Simulation summary

PET-OMAD-S (machine-learned potential) predicts that SiGe7 (P-43m) has a K_0 of 67 GPa.
Measurements on Ba (Im-3m) find a bulk modulus of 10.3 GPa (300 K). r²SCAN gives bcc Ba a K_0 of 9 GPa.
rigid-ion Morse (force field) predicts that CoO2Sr (P3_121) has a K_0 of 78 GPa.
MACE-MPA-0 (machine-learned potential) gives CoMn2NiP2 (Pmn2_1) a K_0 of 130 GPa.
PET-OMat-S (machine-learned potential) predicts that GaAl5PSb4As (Pm) has a K_0 of 55 GPa.
PET-OMat-S (machine-learned potential) predicts that Mg2CuAg3 (R-3m) has a K_0 of 71 GPa.
PBE+D3(BJ) gives GeS3Se3Sn2 (P31m) a K_0 of 36 GPa.
SevenNet-0 (machine-learned potential) gives BaF6PbSr (P3m1) a K_0 of 62 GPa.
SevenNet-l3i5 (machine-learned potential) gives Ge2HfSc2Sr (I4mm) a K_0 of 63 GPa.
PET-OMat-S (machine-learned potential) gives ordered SnSi1.5Ge0.5C2 (P3m1) a K_0 of 130 GPa.
GGA-PBE predicts that ordered Sr0.875Ca0.125 (Fm-3m) has a K_0 of 13 GPa.
MACE-MPA-0 (machine-learned potential) predicts that Mg5O7Zn2 (C2/m) has a K_0 of 157 GPa.
SevenNet-l3i5 (machine-learned potential) gives ordered Hf0.5Ti0.5GeSi (C2) a K_0 of 109 GPa.
Stillinger-Weber (force field) gives ordered Cd0.75Hg0.25Te (P-43m) a K_0 of 43 GPa.
MACE-MPA-0 (machine-learned potential) gives ordered PbS0.25Se0.5Te0.25 (C2/m) a K_0 of 42 GPa.
GGA-PBEsol predicts that ordered PbS0.25Se0.25Te0.5 (C2/m) has a K_0 of 50 GPa.
MACE-MPA-0 (machine-learned potential) gives Nb5C2N3 (P-6m2) a K_0 of 352 GPa.
MACE-MPA-0 (machine-learned potential) gives NbO4Y (P2/c) a K_0 of 143 GPa.
PET-OMat-S (machine-learned potential) predicts that ordered Ta0.5Nb0.5N (C2) has a K_0 of 332 GPa.
PET-OMat-S (machine-learned potential) gives CMo2NTi2 (I-4m2) a K_0 of 192 GPa.
SevenNet-l3i5 (machine-learned potential) predicts that Co2Mo3Si3 (Cmcm) has a K_0 of 220 GPa.
MACE-MPA-0 (machine-learned potential) gives ordered Zn0.25Cd0.75S0.25Se0.25Te0.5 (Pmm2) a K_0 of 43 GPa.
PET-OMat-S (machine-learned potential) gives Al3As2Ga2InP4 (Cm) a K_0 of 70 GPa.
PET-OMAD-S (machine-learned potential) predicts that ordered Hg0.5Zn0.5Se (P3m1) has a K_0 of 55 GPa.